First-principles data

When the (100) surface plane of stephanite (Ag$_5$SbS$_4$) (top layer S, then 2 Ag, from the bulk band edges) is calculated with r2SCAN, the electron affinity is 4.3 eV.